Calculated properties

Crystal	Symmetry	System	Functional	Result
HfTi$_{2}$N$_{3}$	P$\bar{3}$m1	neutral titanium-on-hafnium antisite (Ti$_{Hf}$), supercell of 24 atoms	DFT-PBEsol	near-Fermi-level density of states (DOS, window half-width ≈ 0.4 eV) 0.379 states/eV per atom
Nb$_{3}$Sb	Pm$\bar{3}$n	-	DFT-PBEsol	near-Fermi-level density of states (DOS, window half-width ≈ 0.4 eV) 0.608 states/eV per atom
Co$_{3}$PtSi$_{4}$	R3	nickel-for-silicon substitution (Ni$_{Si}$) (next to 6 Co, 1 Pt and 6 Si), 25% Ni substitution	DFT-PBE	near-Fermi-level density of states (DOS, window half-width ≈ 0.4 eV) 0.903 states/eV per atom; spin polarisation in the vicinity of the Fermi level -23.12 %; total spin moment per cell 1.398 μ_B; maximum local spin moment 0.397 μ_B
Ti$_{2}$CoNiSi$_{8}$	Cmmm	zirconium-for-titanium substitution (Zr$_{Ti}$), 1 of 4 replaced	DFT-PBE	near-Fermi-level density of states (DOS, window half-width ≈ 0.4 eV) 0.377 states/eV per atom